Compound	Case	Method	Remark	Result
reaction MoO2Cl2* + SiH3* → MoO2Cl* + SiH3Cl* on Mo/Si-terminated tetragonal MoSi2(110)	-	rev-vdW-DF2	this method missed its lab check	ΔE‡ from the separately adsorbed reactants 0.70 eV
rutile-type TiO₂–SiO₂ superlattice with (100) interfaces	1 and 1 cation planes in turn, stress-free, space group Cmmm, the ideal rutile cell's axes	LDA	the same calculation in PBEsol on the r2SCAN+rVV10 structure missed its lab check	ion-clamped dielectric constant in the a direction 5.25; b-axis optical permittivity 5.25; ε_∞ along c 6.56